Computed values

We ran HSE06 on a neutral gold-on-copper antisite (AuCu) in CuAu4 (space group I4/mmm) (Au-rich environment, 25 atoms per supercell) (remark: doubtful: it includes the strain energy of another functional's geometry) and found that its E_f is 0.2 eV.

When a neutral Se vacancy (site 3 of 5) in a sheet of Pt4S3Se5 (36-atom cell, from the pure elements) is calculated with rev-vdW-DF2, the E_f is 2.0 eV.

We ran PBEsol on the neutral strontium vacancy (VSr) (next to 4 Ag and 3 Ga) in GaAgSr2 (space group P2_1/m) (32-atom supercell, referenced to the pure elements) and found that its E_f is 2.0 eV.

We ran r2SCAN on the neutral palladium vacancy (VPd) in PdRhLaSi2 (space group I-4m2) (25-atom supercell, referenced to the pure elements) and found that its E_f is 2.1 eV.

When the neutral titanium vacancy (VTi) (site 2 of 2) in ZnPd5Ti4 (space group P4/mmm) (40-atom supercell, referenced to the pure elements) is calculated with r2SCAN, the E_f is 1.8 eV.

When a neutral hafnium-on-antimony antisite (HfSb) in ordered Hf0.5Zr0.5Sb0.5As0.5 (space group P-3m1) (32-atom supercell, referenced to the pure elements) is calculated with SevenNet-l3i5 (machine-learned potential), the E_f is 3.1 eV.

We ran PET-OMat-S (machine-learned potential) on the neutral phosphorus vacancy (VP) in CuBaPS4 (space group I-4) (28-atom supercell, referenced to the pure elements) and found that its E_f is 1.7 eV.

We ran HSE06 on the neutral platinum vacancy (VPt) (next to 12 Pt) in Pt7Mo (space group I4/mmm) (Pt-rich environment, 40 atoms per supercell) (remark: doubtful: it includes the strain energy of another functional's geometry) and found that its E_f is 1.3 eV.